Computed values

| crystal | symmetry | method | result |
|---|---|---|---|
| K2GeOS2 | C2/m | r2SCAN+rVV10 | conduction-band effective mass 0.46 m_0 |
| C13H14OS | P-1 | r2SCAN+rVV10 | calculated band gap 2.25 eV |